Computed values

crystal; space group; theory; mean Bader basin volume (Sr) [Å³]; mean Bader basin volume (Gd) [Å³]; mean Bader basin volume (Co) [Å³]; mean Bader basin volume (O) [Å³]
SrGdCoO4; I4mm; r²SCAN+U; 15.1; 14.6; 7.0; 12.1